Simulation summary

reaction SiN(CH3)2* → N(CH3)2* + Si* on Sc/Si-terminated ScSi(010) (axes c < a < b) by rev-vdW-DF2 → r(N···Si) of the scissile bond in the transition structure 2.57 Å, ν_imag of the transition state (magnitude, slab frozen) 152 cm⁻¹, net atomic Bader charges summed over the adsorbate in the transition state -1.07 e, E_ZPE(TS) − E_ZPE(IS) -0.04 eV
the reaction SiHN(CH3)2* → N(CH3)2* + SiH* on Ni/Si-terminated NiSi(010) (axes b < a < c) by rev-vdW-DF2 → r(N···Si) of the scissile bond in the transition structure 2.67 Å, ν_imag of the transition state (magnitude, slab frozen) 124 cm⁻¹, net atomic Bader charges summed over the adsorbate in the transition state -0.42 e, E_ZPE(TS) − E_ZPE(IS) -0.05 eV